First-principles data

With r²SCAN+rVV10, we obtain for BaSnO2 (Pmmn, no. 59) a hole polaron level depth (ε_pol − E_VBM) of 0.46 eV and a stabilisation energy of the self-trapped hole relative to the delocalised hole of 0.172 eV.
Calculations on tau-boride Ti2Co21B6 (double counting: fixed, kelvin: 600) with r²SCAN+DMFT at 600 K with a fixed double counting yield a percentage of magnetic-ion-derived states at the poorer edge of the DMFT gap E_g, reported as 0 if E_g is zero or set by a wide band of 0.00 %.
Calculations on GaAl2N3 (Cm, no. 8) with derived from HSE06, and from the study of doping limits (r²SCAN, against HSE06's band edges) yield an energy difference between the n-type and p-type doping limits of 4.42 eV.
Calculations on IrAsSe (P213, no. 198) with r2SCAN meta-GGA yield a density of 10.79 g cm⁻³, a decomposition energy (negative if stable) of 8 meV/atom and an atomisation energy per atom of 4.78 eV per atom. In experiments on IrAsSe (pyrite-type derivative), the density is 10.97 g/cm³ (298 K, X-ray density).
Calculations on MgIn2SnO6 (R3, no. 146) with r2SCAN meta-GGA yield a heat of formation of -2.07 eV per atom.
With r²SCAN+rVV10, we obtain for Hg6Tl2Te (C2/c, no. 15) a net spin moment of 0.00 μB per atom.
Calculations on the (010) surface of Nb5Ru (Cmmm, no. 65) with r2SCAN meta-GGA yield a surface energy of 2.42 J/m².
With HSE06 hybrid DFT, we obtain for Cu2ZnSiTe2S2 (C2, no. 5) a theoretical lowest direct bandgap of 1.63 eV and a theoretical E_g^SOC of 1.53 eV.
Calculations on the (101) surface of ordered BiTe0.5S2.5 (Pmmn, no. 59) with r²SCAN+rVV10 yield a surface energy of 0.27 J/m².
With r2SCAN meta-GGA, we obtain for the (111) surface of CaY2Te4 (P2/m, no. 10) a surface energy of 0.35 J/m².
Calculations on diindium pentatelluride(II) with r²SCAN+rVV10 yield a net spin moment of 0.00 μB per atom.
With HSE06 hybrid DFT, we obtain for GaAl2P3 (P3m1, no. 156) a theoretical E_gap of 2.24 eV.